[r2SCAN+rVV10] orthorhombic MgMoF₈ [P2₁2₁2]: ΔH_f = -3.0 eV per atom
[r2SCAN meta-GGA] Sr2MoO5 [Pna21]: ΔH_f = -2.8 eV per atom